Simulation summary

## clean W(110) surface, (benzene)(1,3-cyclohexadiene)ruthenium adsorbed, A = 1.13 nm² per cell
r2SCAN+rVV10 results
remark: crowded by its periodic images; the adsorbed molecule has a nearly broken bond
change in the cell's dipole moment on adsorption (positive if its positive end points outward): 0.91 e Å
change in work function on adsorption: -1.47 eV
zero-point correction to the adsorption energy: -0.30 eV
harmonic entropy of adsorption (250 °C, 1 bar): -230 J/(mol K)

## beta-Si3N4 (0001) with 6.0 OH and 6.0 NH groups per nm², HfCl4 adsorbed, A = 1.50 nm² per cell
r2SCAN+rVV10 results
remark: includes a surface proton's move; the slab has a lower form
change in the cell's dipole moment on adsorption (positive if its positive end points outward): -0.14 e Å
zero-point correction to the adsorption energy: 0.04 eV
harmonic entropy of adsorption (250 °C, 1 bar): -179 J/(mol K)